Calculated properties

At the r²SCAN level, Mg<sub>2</sub>ZnO<sub>3</sub> [P3m1] (ordered P3m1 structure with 17% unlike-atom pairs) shows an atomic volume of 11.8 Å³/atom.